Calculated properties

Task: estimate the r²SCAN+rVV10 result for titanium sulfide (Ti2S3) (No. 12).
Answer: formation energy -1.67 eV per atom

Q: What does r²SCAN+U give for magnesium titanium oxide (MgTi3O4) (No. 8)?
A: The formation energy is -2.68 eV per atom.

Q: What does r²SCAN+U give for gold vanadium oxide (AuV3O6) (No. 12)?
A: The formation energy is -2.18 eV per atom.

Q: What does r²SCAN+U+rVV10 give for Ti3As2O9 (No. 4) (non-spin-polarized)?
A: The formation energy is -2.55 eV per atom.

Task: estimate the r²SCAN+rVV10 result for ZnGe2P2 (F222).
Answer: formation energy -0.20 eV per atom

Q: What does r²SCAN+U give for SrMnGeO5 (No. 58)?
A: The formation energy is -2.22 eV per atom.

Q: What does DFT (r2SCAN) give for aluminum hafnium nitride (AlHf3N5) (No. 6)?
A: The formation energy is -1.78 eV per atom.

Task: estimate the DFT (r2SCAN) result for BaSrRuNbO6 (No. 70).
Answer: formation energy -2.67 eV per atom